Computed values

electron-impact cracking of CF3CHFCF3 gas to CF3CHF⁺ + CF3 + 2e⁻, parent molecule: 1,1,1,2,3,3,3-heptafluoropropane; B2GP-PLYP-D3(BJ)//ωB97X-D3(BJ) (remark: this method's mean absolute error is over its lab check's limit); thermochemical threshold energy at 0 K: 13.48 eV
rearranged bare monoclinic HfO2(001) after adsorption of 0.9 HBr/nm², reaction HBr(g) → HBr(surface, split or whole), lateral cell area of 1.05 nm²; RPBE//r2SCAN+rVV10 (remark: not checked against measurements); mean reaction energy (from zero up to this coverage): -1.92 eV
hydroxylated bixbyite In2O3(111) substrate with 3.4 × 10¹⁴ bridging OH groups/cm², surface O atom (bonded to 2 In, and to Hf of the adsorbate; 0.3 Å below the adsorbate-free surface's top heavy atom) beside the adsorbed product of the step O-H* + HfCl4 → O-HfCl3* + HCl, adsorbed at a surface density of 0.56 × 10¹⁴ per cm²; r2SCAN ΔSCF on r2SCAN+rVV10 geometries (remark: its lab check passed, but had no case like this; the product may have lower forms); core-level O 1s binding energy (from the vacuum level of the adsorbate-free surface, calibrated to one measured line): 534.74 eV; core-level O 1s binding-energy shift (relative to the substrate's own line): 0.87 eV; initial-state part of the O 1s shift (relative to the substrate's own line): 0.61 eV; final-state (screening) part of the O 1s shift (relative to the substrate's own line): 0.26 eV
wurtzite AlN, lithium replacing aluminum, most stable geometry for each charge state; r2SCAN (remark: not checked against measurements); relaxation volume (charge 0): 3.9 Å³; slope of the formation energy with tensile biaxial strain in the (001) plane (charge 0): -112 meV/%; slope of the formation energy with tensile strain under uniaxial stress along [100] (charge 0, minimum over orientations): -66 meV/%; slope of the formation energy with tensile strain under uniaxial stress along [100] (charge 0, maximum over orientations): -27 meV/%
clean RuAl(110) slab, C atom (in C2H5; bonded to 2 H and C, and to 2 Ru of the surface) of reacted ZnEt2 (split into C2H5Zn (on Ru) and C2H5 (on Ru)), adsorbed at a surface density of 1.00 × 10¹⁴ per cm²; r2SCAN ΔSCF on r2SCAN+rVV10 geometries (remark: not checked against measurements; other products may be lower); core-level C 1s binding-energy shift (relative to C bonded to 2 H, C and Zn in gaseous ZnEt2, after adding the adsorbate-free surface's work function): -0.03 eV; initial-state part of the C 1s shift (relative to C bonded to 2 H, C and Zn in gaseous ZnEt2, after adding the adsorbate-free surface's work function): 2.94 eV; final-state (screening) part of the C 1s shift (relative to C bonded to 2 H, C and Zn in gaseous ZnEt2, after adding the adsorbate-free surface's work function): -2.97 eV
gas-phase dissociative ionization e⁻ + AlHEt2 → AlEt2⁺ + H + 2 e⁻; r2SCAN-D4//ωB97X-D3(BJ) (remark: not checked against measurements); thermochemical threshold energy at 0 K: 9.58 eV
silicon-doped HfO2 in the polar Pca2_1 phase, Si on 6.25% of cation sites, (001) film, -1% biaxial strain, Hf30Si2O64 SQS cell, homogeneous polarization switching via Pbcm with O crossing the cation planes; LDA (remark: the same calculation in r2SCAN+rVV10 missed its lab check; real films switch at far lower fields); intrinsic coercive field from the path's steepest slope (forward): 20.1 MV/cm; intrinsic coercive field from the path's steepest slope (backward): 20.3 MV/cm
Co(CO)3(NO)* on Co(0001); optB88-vdW//rev-vdW-DF2 (remark: the same calculation in rev-vdW-DF2 missed its lab check; a ligand is bound by another atom than usual; some starts fell apart, so it may be short-lived); adsorption energy (negative if bound): -2.75 eV; formation energy (against Co(s), CH4(g), H2O(g), NH3(g) and H2(g)): 5.49 eV
bulk HfF4 in C2/c, etch reaction HfF4(s) + HI(g) → HfF3I(g) + HF(g); ωB97M-V//r2SCAN+rVV10 (remark: only r2SCAN+rVV10 has a lab check's verdict); overall reaction energy per atom removed: 3.09 eV
ZB GaAs, native arsenic interstitial, charge 0, spin 1/2, about Cs symmetry, nucleus: As with 4 Ga at 2.43 to 2.48 Å, 4.63 Å from the atom with the most spin, mean of 2 alike; HSE06; net spin on the atom (in its Voronoi cell): 0.035 electrons; net s spin on the atom (in its PAW sphere): 0.005 electrons; net p spin on the atom (in its PAW sphere): 0.017 electrons
H-terminated Si(100)-(2×1), one H per dimer atom, after substituting Cl for 1.7 H per nm², reaction H(surface) + 1/2 Cl2(g) → Cl(surface) + 1/2 H2(g), lateral cell area of 1.18 nm²; r2SCAN+rVV10 (remark: this method missed its lab check on metals); mean reaction energy (from zero up to this coverage): -1.81 eV
single Cu atom adsorbed on Ag(111), unreacted adsorbed state; PBEsol (remark: the same calculation in r2SCAN+rVV10 missed its lab check); binding energy against the free atom (positive if bound): 2.75 eV